| crystal | method | remark | log₁₀ of the second-order rate constant (cm³ molecule⁻¹ s⁻¹) in the infinite-pressure limit at 100 °C | log₁₀ of the second-order rate constant (cm³ molecule⁻¹ s⁻¹) in the infinite-pressure limit at 200 °C | log₁₀ of the second-order rate constant (cm³ molecule⁻¹ s⁻¹) in the infinite-pressure limit at 300 °C | log₁₀ of the second-order rate constant (cm³ molecule⁻¹ s⁻¹) in the infinite-pressure limit at 400 °C |
|---|---|---|---|---|---|---|
| the gas-phase ligand exchange Al(CH3)2Cl + SiCl(CH3)3 → Al(CH3)Cl2 + Si(CH3)4 | transition-state theory with Eckart tunneling on PW6B95-D3(BJ)//ωB97X-D3(BJ) | not checked against measurements | -26.6 | -24.3 | -22.7 | -21.6 |
| gas-phase abstraction Ru(MeCp)2 + CH3 → Ru(cyclo[C(CH2)CHCHCHCH])(MeCp) + CH4 | transition-state theory with Eckart tunneling on ωB97M-V//ωB97X-D3(BJ) | not checked against measurements | -18.0 | -17.0 | -16.3 | -15.8 |
| homogeneous gas-phase protolytic reaction between HfCl4 and PH3 producing Hf(PH2)Cl3 and HCl | transition-state theory with Eckart tunneling on CCSD(T)//ωB97X-D3(BJ) | the same calculation in ωB97M-V missed its lab check on rates; its basis overbinds saddles with such heavy atoms, so the barrier is probably too low | -34.1 | -29.5 | -26.5 | -24.3 |
| the gas-phase ligand exchange Ni(CH2CHCH2)2 + GeH4 → NiH(CH2CHCH2) + GeH3CH2CHCH2 | transition-state theory with Eckart tunneling on r2SCAN-D4//ωB97X-D3(BJ) | not checked against measurements | -30.6 | -25.4 | -22.0 | -19.7 |
| the gas-phase addition WOF4 + SiCl(CH3)3 → W(Si(CH3)3(O))ClF4 | transition-state theory with Eckart tunneling on ωB97M-V//ωB97X-D3(BJ) | not checked against measurements; may be far slower at low pressure | -27.1 | -24.6 | -23.0 | -21.8 |
| the gas-phase abstraction Al(CH3)2Cl + Br → Al(CH2)(CH3)Cl + HBr | transition-state theory with Eckart tunneling on PBE0-D3(BJ)//ωB97X-D3(BJ) | the pair may be trapped as a complex | -15.1 | -14.2 | -13.6 | -13.2 |
| gas-phase abstraction Ru(MeCp)2 + O → Ru(cyclo[C(CH2)CHCHCHCH])(MeCp) + OH | transition-state theory with Eckart tunneling on ωB97M-V//ωB97X-D3(BJ) | not checked against measurements; a lower saddle may exist | -12.8 | -12.6 | -12.5 | -12.3 |
| the gas-phase protolysis VOCl3 + (CH3)3CNH2 → VO((CH3)3CNH)Cl2 + HCl | transition-state theory with Eckart tunneling on PBE0-D3(BJ)//ωB97X-D3(BJ) | the same calculation in ωB97M-V missed its lab check on rates | -19.9 | -19.0 | -18.3 | -17.8 |